Formula	Space group	System	Theory	Remark	Result
Hf2O2TiZr	#12	-	MACE-MPA-0 (machine-learned potential)	-	transverse speed of sound in a polycrystal 2.682 km/s; elastic Debye temperature 363.3 K
NaSr2InBr6	R3	neutral Sr vacancy (site 1 of 2), 30-atom cell	r²SCAN	-	calculated widest gap near the Fermi level 2.139 eV; calculated gap between filled and empty levels 2.139 eV
C6Mo3Si2Ti	#156	N_C defect (site 5 of 6), 1/24 substitution	PBEsol	doubtful: the cells may differ in a second way, such as a distortion that only some of them made, so their differences needn't come from the stated change	substitution energy -1.64 eV
CaMg11Pd	#2	-	HSE06	-	density of states within about 0.4 eV of the Fermi level 0.430 states/eV per atom